## rutile SnO2 (P42/mnm), N on O's site, charge 0, spin 1/2, about C2v symmetry, nucleus: O with 3 Sn at 2.06 to 2.07 Å, 2.93 Å from the atom with the most spin, mean of 4 alike, the lower in isotropic coupling's size of 2 such
DD-PBE0 on HSE06 geometries results
isotropic part of the ¹⁷O hyperfine tensor: -0.17 MHz
uniaxial hyperfine constant b of the oxygen-17 nucleus (A∥ = a + 2b): -1.56 MHz
e²qQ/h for ¹⁷O: 6.49 MHz
spin-up minus spin-down electron count in the atom's Voronoi cell: 0.006 electrons

## beta-gallium sesquioxide (C2/m), O–O defect pair (O_i–O_i), charge -1, spin 1/2, about Ci symmetry, nucleus: O with 3 Ga at 1.84 to 1.96 Å, 2.52 Å from the atom with the most spin, mean of 2 alike
DD-PBE0 on HSE06 geometries results
remark: this charge is never the stable one
isotropic part of the ¹⁷O hyperfine tensor: -7.83 MHz
uniaxial hyperfine constant b of the oxygen-17 nucleus (A∥ = a + 2b): -2.97 MHz
e²qQ/h for ¹⁷O: 5.54 MHz
spin-up minus spin-down electron count in the atom's Voronoi cell: 0.014 electrons

## monoclinic InGaZnO4 (indium gallium zinc oxide) (P2/m), Al–O defect pair (Al_Zn–O_i), Ga and Zn ordered in rows, charge 0, spin 1/2, about C1 symmetry, nucleus: O with 2 Ga at 1.83 to 1.88 Å and 2 Zn at 2.05 to 2.25 Å, 2.49 Å from the atom with the most spin
HSE06 hybrid DFT results
remark: this charge is never the stable one
isotropic part of the ¹⁷O hyperfine tensor: -18.8 MHz
uniaxial hyperfine constant b of the oxygen-17 nucleus (A∥ = a + 2b): -4.46 MHz
e²qQ/h for ¹⁷O: 4.13 MHz
electric field gradient asymmetry parameter: 0.13
spin-up minus spin-down electron count in the atom's Voronoi cell: 0.025 electrons
s contribution to the site's PAW-sphere spin magnetisation: 0.002 electrons

## monoclinic HfO2 (P21/c), interstitial Cu, charge +2, spin 1/2, about Ci symmetry, nucleus: O with 1 Cu at 1.90 Å and 3 Hf at 2.14 to 2.20 Å, 1.9 Å from the atom with the most spin, mean of 2 alike
r²SCAN on HSE06 geometries results
remark: in a test radical the isotropic part was over 25% off the all-electron value
isotropic part of the ¹⁷O hyperfine tensor: -35.9 MHz
uniaxial hyperfine constant b of the oxygen-17 nucleus (A∥ = a + 2b): -18.6 MHz